formula; symmetry; theory; result
rubidium zirconium arsenide (Rb₂ZrAs₂); P4₂/mcm, no. 132; r2SCAN+rVV10; "frequency of the lowest Γ-point optical mode 16 cm-1; max. Gamma-point phonon frequency (incl. LO/TO splitting) 293 cm-1"
strontium vanadium oxide (SrV₁₀O₁₅); Cmce, no. 64; r2SCAN+U; frequency of the lowest Γ-point optical mode 40 cm-1
CrTaO₄ (chromium tantalate); P2/c, no. 13; r2SCAN+U; frequency of the lowest Γ-point optical mode 114 cm-1
As₆O₂₆Sr₁₀; P3̄, no. 147; DFT (r2SCAN); "frequency of the lowest Γ-point optical mode 26 cm-1; highest Γ-point phonon frequency without LO–TO splitting 882 cm-1"
CaCo3Ti4O12; Im-3; r2SCAN+U; frequency of the lowest Γ-point optical mode -52 cm-1
Sc3C4; I4/m; DFT-PBEsol; "frequency of the lowest Γ-point optical mode 109 cm-1; highest Γ-point phonon frequency without LO–TO splitting 1679 cm-1; phonon ω_rms 545 cm-1"
AsBiO₂S; P2₁/c, no. 14; r2SCAN+D4; "frequency of the lowest Γ-point optical mode 38 cm-1; max. Gamma-point phonon frequency (incl. LO/TO splitting) 752 cm-1"
GdB₃O₆ (gadolinium metaborate); R3̄c, no. 167; DFT (r2SCAN); frequency of the lowest Γ-point optical mode -133 cm-1
indium tin oxide (In₃SnO₆); Ia3̄, no. 206; r2SCAN+rVV10; "frequency of the lowest Γ-point optical mode 92 cm-1; highest Γ-point phonon frequency without LO–TO splitting 540 cm-1"
gadolinium copper titanium oxide (Gd₂CuTiO₆); P2₁/c, no. 14; r2SCAN+U; frequency of the lowest Γ-point optical mode 30 cm-1
lutetium yttrium nitride (Lu₅YN₄); R3̄m, no. 166; DFT-PBEsol; "frequency of the lowest Γ-point optical mode 28 cm-1; highest Γ-point phonon frequency without LO–TO splitting 549 cm-1; vibrational frequency of yttrium moving in phase with its own copies 67 cm-1"
barium cadmium telluride (BaCdTe₂); P3m1, no. 156; r2SCAN+rVV10; "frequency of the lowest Γ-point optical mode 36 cm-1; frequency of the highest phonon mode 192 cm-1"
copper zinc titanium oxide (CuZnTiO₄); Imma, no. 74; DFT (r2SCAN); frequency of the lowest Γ-point optical mode -42 cm-1
FeO₈SbTi₂; C2/m, no. 12; r2SCAN+U; frequency of the lowest Γ-point optical mode -84 cm-1
As₄Bi₄O₁₁S; P1, no. 1; r2SCAN+D4; "frequency of the lowest Γ-point optical mode 38 cm-1; max. Gamma-point phonon frequency (incl. LO/TO splitting) 752 cm-1"
CuGdLaO₆Ti; P1, no. 1; r2SCAN+U; frequency of the lowest Γ-point optical mode 70 cm-1
wolframite nickel(II) tungstate; -; r2SCAN+U; frequency of the lowest Γ-point optical mode 99 cm-1
Bi₂O₂Te (bismuth oxytelluride); I4/mmm, no. 139; DFT (r2SCAN); "frequency of the lowest Γ-point optical mode 19 cm-1; highest Γ-point phonon frequency without LO–TO splitting 392 cm-1"
NiV2O6; P21/c; DFT (r2SCAN); frequency of the lowest Γ-point optical mode 131 cm-1
lanthanum beryllium titanium sulfide (La₃BeTiS₇); P6₃, no. 173; r2SCAN+U; frequency of the lowest Γ-point optical mode -180 cm-1
Tl4BaSe7; Pmn21; r2SCAN+rVV10; "frequency of the lowest Γ-point optical mode 14 cm-1; max. Gamma-point phonon frequency (incl. LO/TO splitting) 211 cm-1"
Cu₃GeNa₆O₁₂Ti₂; Pc, no. 7; r2SCAN+U; frequency of the lowest Γ-point optical mode 49 cm-1
manganese vanadium oxide (MnV₅O₁₂); P1, no. 1; r2SCAN+U; frequency of the lowest Γ-point optical mode 74 cm-1
Zn3Ru8Te19; Pmn21; r2SCAN+rVV10; "frequency of the lowest Γ-point optical mode 11 cm-1; max. Gamma-point phonon frequency (incl. LO/TO splitting) 271 cm-1"